{"formula": "Ba4As2Te", "sg": "Fd-3m", "xc": "r2SCAN", "net magnetic moment [μB per atom]": 0.0}
{"formula": "rhombohedral CrFeF6", "sg": "No. 148", "xc": "PBE0", "net magnetic moment [μB per atom]": 0.2}
{"formula": "orthorhombic B3O4F", "sg": "No. 40", "xc": "r2SCAN", "net magnetic moment [μB per atom]": 0.0}
{"formula": "trigonal Eu2BrF3", "sg": "No. 164", "xc": "r2SCAN", "remark": "the magnetic order is undecided", "net magnetic moment [μB per atom]": 2.3}
{"formula": "tetragonal Ga2Mn", "sg": "No. 139", "xc": "r2SCAN+rVV10", "remark": "the magnetic order is undecided", "net magnetic moment [μB per atom]": 0.3}
{"formula": "orthorhombic NiTiSi", "sg": "No. 62", "xc": "r2SCANh", "net magnetic moment [μB per atom]": 0.0}
{"formula": "triclinic NiSiP2", "sg": "No. 2", "xc": "PBE", "net magnetic moment [μB per atom]": 0.0}
{"formula": "hexagonal In2FeZr6", "sg": "No. 189", "xc": "BEEF-vdW", "net magnetic moment [μB per atom]": 0.0}
{"formula": "trigonal Zn3Bi2Te6", "sg": "No. 157", "xc": "r2SCAN+D4", "net magnetic moment [μB per atom]": 0.0}
{"formula": "tetragonal NiFe3", "sg": "No. 123", "xc": "r2SCAN", "net magnetic moment [μB per atom]": 2.3}
{"formula": "Sr2MgIrO6", "sg": "I4/m", "xc": "r2SCAN", "net magnetic moment [μB per atom]": 0.0}
{"formula": "orthorhombic Ta2MgO4", "sg": "No. 58", "xc": "r2SCAN", "net magnetic moment [μB per atom]": 0.0}
{"formula": "triclinic CrMn3O8", "sg": "No. 1", "xc": "r2SCAN+U", "net magnetic moment [μB per atom]": 0.0}
{"formula": "orthorhombic Ni4VSi", "sg": "No. 31", "xc": "r2SCAN", "net magnetic moment [μB per atom]": 0.1}
{"formula": "Eu2MgH6", "sg": "P-3m1", "xc": "r2SCAN", "net magnetic moment [μB per atom]": 1.6}
{"formula": "monoclinic TiMnCl5", "sg": "No. 13", "xc": "r2SCAN+U", "remark": "the magnetic order is undecided", "net magnetic moment [μB per atom]": 0.9}